Calculated properties

According to r2SCAN meta-GGA, hafnium replacing gallium in gallium monophosphide (charge +1, atom: P with 3 Ga at 2.39 Å and 1 Hf at 2.49 Å, 2.5 Å from the defect) has a QTAIM atomic charge of P in the ground state of -1.02 e and a P Bader charge variation ΔQ with respect to the perfect lattice of -0.22 e.
According to r2SCAN meta-GGA, boundary diffusion of Sc in hcp Ru along the (10-11)[1-210] symmetric tilt boundary (remark: this method missed its lab check) has an energy of substitutional Sc above the most favourable Sc configuration there of 0.00 eV and an energy difference between the substitutional Sc–vacancy pair on Ru sites and the most stable state of Sc there of 1.54 eV.
According to r2SCAN+rVV10, the reaction Si2Cl6 → SiCl3* + SiCl3* (dissociative adsorption; SiCl3 = trichlorosilyl) on GaAs(110) clean surface (1.35 nm² surface cell) has a formed Si-As bond length in the final state (FS) of 2.33 Å and a formed Si-Ga bond length in the final state (FS) of 2.43 Å.
At the LAK with a full core hole on r2SCAN geometries level, an O atom (neighbours Ga at 1.90 Å (which has 4 O), Zn at 1.96 Å (5 O), In at 2.07 Å (4 O); 2.66 Å from the defect) at an O vacancy (charge 0; the missing O was bonded to 4 In; nearest metals In at 2.0 Å, In at 2.1 Å, In at 2.5 Å, In at 2.5 Å and Ga at 3.5 Å) in amorphous InGaZnO4 of low density (5.53 g/cm³) (remark: such values missed their lab check; a learned potential made the glass) shows a defect-induced shift of the same atom's O K-edge onset of -0.72 eV and an O K-edge XAS centroid shift vs. the same atom in the defect-free structure of -0.18 eV.
According to HSE06 hybrid DFT, substitutional platinum next to substitutional tin in elemental silicon (charge +1, spin 1/2, about Cs symmetry, nucleus: Sn with 3 Si at 2.55 to 2.56 Å and 1 Pt at 2.59 Å, part of the defect, 3.92 Å from the atom with the most spin) (remark: the isotropic part lacks core polarization) has a principal ¹¹⁹Sn hyperfine coupling constant of smallest magnitude of 93.5 MHz, an intermediate-magnitude principal value of the ¹¹⁹Sn hyperfine tensor of 108 MHz and a largest-magnitude principal value of the ¹¹⁹Sn hyperfine tensor of 114 MHz.
According to r2SCAN meta-GGA, substitutional nitrogen next to substitutional silicon in diamond (carbon) (charge -1, Cs symmetry, atom: the defect's N, with 2 C and 1 Si as neighbours) has an Einstein wavenumber ν̃_E in the stiffest direction with the remaining atoms held fixed of 1142 cm⁻¹, a middle principal Einstein frequency of the atom with the rest of the lattice held fixed of 1127 cm⁻¹ and a ν̃_E (softest axis, all other atoms fixed) of 601 cm⁻¹.
According to r2SCAN meta-GGA, Re_i in amorphous Mo2C (seeded in the largest open-volume sites and relaxed, site-averaged) (remark: a learned potential made the glass) has a Bader partial charge of rhenium at rest, not at the saddle point of 0.02 e, a volume of the Bader basin of Re at its resting site of 15.6 Å^3, an on-site magnetic moment of rhenium in its relaxed configuration of 0 μ_B and a first-neighbour distance of the Re atom at its local energy minimum of 2.08 Å.
According to optB86b-vdW on r2SCAN geometries, migration of the germanium interstitial in hexagonal niobium diboride [#191] (remark: not checked against measurements; a lower path may be missing) has a barrier to migration parallel to the (001) plane of 3.31 eV, an upper bound on the barrier to 3D long-range migration, Em of 3.53 eV, a solution energy at the highest saddle point, relative to bulk Ge of 12.50 eV and a diffusion barrier between interstitial sites, excluding paths that rest on a host atom's site of 0.45 eV.